Computed values

According to RPBE//r2SCAN+rVV10, the removal of one surface atom as SiF4(g) on Si(110):H (one H per top Si atom) after 9.6 nm⁻² of the H is displaced by F (surface area of 1.25 nm² per cell) (remark: not checked against measurements; an upper bound) has a lowest-energy removal cost among the sites examined, any ligands taken off the surface of 1.83 eV.
According to r2SCAN+rVV10, the removal of one surface atom as GeO(g) on H-passivated Si0.5Ge0.5(100)-2×1 (1 H/dimer atom) at an added O coverage of 19.6 atoms nm⁻² (surface area of 1.23 nm² per cell) (remark: not checked against measurements; a rebuilt layer, which a real surface needn't reach; an upper bound; one random arrangement of the alloy) has a lowest-energy removal cost among the sites examined, any ligands taken off the surface of 2.66 eV.
At the r2SCAN+rVV10 level, the removal of one surface atom as CuF2(g) on F adsorbed on clean Cu(110), coverage 11.2 nm⁻² (surface area of 0.72 nm² per cell) (remark: not checked against measurements; a rebuilt layer, which a real surface needn't reach; an upper bound) shows a lowest-energy removal cost among the sites examined, any ligands taken off the surface of 3.39 eV.